LaYO3 (P-6m2) was studied in hybrid DFT (HSE06), where its lattice parameter a equals 6.136 angstrom, its length of lattice vector c equals 3.136 angstrom, its density equals 4.478 g/cc, its mean NN distance equals 2.331 angstrom, its distance from yttrium to the closest atom in its first coordination shell equals 2.307 angstrom and its maximum first-shell Y–neighbour separation r_max equals 2.307 angstrom.
Within HSE06+D3, C4F6 (R-3m) (under 1.5 GPa pressure) is found to have a calculated direct band gap of 7.640 eV.
Within DD-r2SCANH, CsHg2TlTe4 (I222) is found to have a calculated band gap of 1.82 eV.
YLuSi2 (Amm2) was studied in HSEsol (remark: doubtful: differences from other cells or methods may come from unequal k-meshes, smearings or other settings), where its density of states N(E) averaged over approximately EF ± 0.2 eV equals 0.397 states/eV per atom.
Within PET-OMat-S (machine-learned potential), Sr2Pd4As3 (I-4m2) (+0.5% biaxial strain in the (001) plane) is found to have a volume per atom of 21.4 Å³ per atom.
Cr2Al (P-3m1) (++− spin pattern) was studied in DFT (LDA), where its largest local magnetic moment (spin contribution) equals 0.000 μ_B. Experimentally, Cr2Al (I4/mmm) has an ordered moment of 0.9 μB (for Cr, neutron diffraction).
GaCl3 (P21/c) (at 8 GPa) was studied in HSE06+D3(BJ), where its average electron effective mass equals 0.62 m₀.
Sc2HfZr3Zn6 (I4mm) (ε_biax = +1% in the (001) plane) was studied in PET-OMat-S (machine-learned potential), where its volume per atom equals 18.6 Å³ per atom.
Within hybrid DFT (HSE06), SrZrSbAsO8 (Cm) is found to have an average electron effective mass of 0.61 m₀.
Within DFT (r2SCAN), Nb3Co2NiSi3 (P3m1) ([0001] axis strained uniaxially by -1%) is found to have a lattice parameter a of 3.867 angstrom, a length of lattice vector c of 10.44 angstrom, a density of 6.627 g/cc, a mean NN distance of 2.402 angstrom, a distance from cobalt to the closest atom in its first coordination shell of 2.365 angstrom and a maximum first-shell Co–neighbour separation r_max of 2.864 angstrom.
NiPd4In (Cmmm) (under 3 GPa pressure) was studied in DFT (r2SCAN), where its lattice parameter a equals 3.983 angstrom, its lattice constant b equals 11.14 angstrom, its length of lattice vector c equals 3.979 angstrom, its density equals 11.27 g/cc, its mean NN distance equals 2.691 angstrom and its distance from palladium to the closest atom in its first coordination shell equals 2.690 angstrom.
Pt4In3Sn (I4/mmm) was studied in optPBE-vdW, where its density of states N(E) averaged over approximately EF ± 0.2 eV equals 0.404 states/eV per atom.
HfZr2S5Te (P1) (P1 ordering, 56% unlike pairs) was studied in B1WC (remark: doubtful: it includes the strain energy of another functional's geometry), where its E − E(P1 order, 67% unlike pairs) equals 0.495 meV/atom.
Within GAM, Zn2SbTi3O8 (R-3m) (-1% biaxial strain in the (10-10) plane) is found to have a density of states N(E) averaged over approximately EF ± 0.4 eV of 0.384 states/eV per atom.
ZrNi2In3 (P6/mmm) was studied in hybrid DFT (HSE06) (remark: doubtful: it includes the strain energy of another functional's geometry), where its E_form equals -0.10 eV per atom.
Within DFT (r2SCAN), Mg2La2Sb2C (I4/mmm) is found to have a density of 5.468 g/cc, a mean NN distance of 2.627 angstrom, a lattice parameter a of 4.622 angstrom, a length of lattice vector c of 16.55 angstrom and an avg. NN distance at the C site (6 neighbors) of 2.375 angstrom.
Within rev-vdW-DF2, Ge2PtSe2Te2 (C2/m) is found to have an E_form of -0.25 eV per atom.
silicon ditelluride (SiTe2) (I4/mcm) (under 4.5 GPa pressure) was studied in BEEF-vdW, where its volume per atom equals 24.7 Å³ per atom.
Pt2CuAgGa4 (Pm) (keeping the Pt2AgAuGa4 lattice) was studied in DFT (PBEsol), where its mean NN distance equals 2.540 angstrom and its avg. NN distance at the Cu site (10 neighbors) equals 2.768 angstrom.
Within LAK, O1-nickel(IV) oxide (P-3m1) (+3% axial strain along [0001] at fixed cross-section) is found to have a calculated band gap of 1.72 eV.
TiTa2W4 (C2/m) was studied in DFT (PBEsol), where its density of states N(E) averaged over approximately EF ± 0.2 eV equals 0.759 states/eV per atom.
Within PET-OMat-S (machine-learned potential), Ga2Al2NSb3 (Cm) (remark: without LO-TO splitting) is found to have a maximum zone-center phonon frequency (no LO-TO splitting) of 567 cm^-1.
rock-salt neptunium monosulfide was studied in PET-OMat-S (machine-learned potential), where its longitudinal sound velocity vl (polycrystalline) equals 3.651 km s⁻¹, its vt (polycrystal) equals 2.026 km s⁻¹ and its Debye temperature derived from elastic moduli equals 244.1 K.
Within AM05, B35 iron monogermanide ([11-20] axis strained uniaxially by +0.8%) is found to have a density of states N(E) averaged over approximately EF ± 0.2 eV of 0.854 states/eV per atom, an electron spin polarization in an energy window around EF of -59.04 % and a largest local magnetic moment (spin contribution) of 1.386 μ_B. As measured, unstrained FeGe (hexagonal, P6/mmm) has an ordered moment of 1.67 μB (for Fe, 4.2 K).